Calculations on Zr6CdGa [#200] with DFT-HSE06 yield a mean density of states in a window of roughly ±0.2 eV centred on EF of 0.367 states/eV per atom. With HSE12s, we obtain for ScAuAg [I4mm] (+2% uniaxial strain along [110], other dimensions held) a mean density of states in a window of roughly ±0.2 eV centred on EF of 0.299 states/eV per atom, a mean Fermi velocity ⟨vF⟩ of 6.598 10⁵ m/s, a total energy per atom referenced to zero strain of 4.821 meV per atom and a stress along the uniaxial loading direction (positive for tension) of 3.989 GPa. Calculations on HfAu2In [#123] with r2SCAN+SOC yield a mean density of states in a window of roughly ±0.2 eV centred on EF of 0.598 states/eV per atom and a mean Fermi velocity ⟨vF⟩ of 5.111 10⁵ m/s. Calculations on Ag4AuSn [#5] with r2SCAN+SOC yield a mean density of states in a window of roughly ±0.2 eV centred on EF of 0.246 states/eV per atom.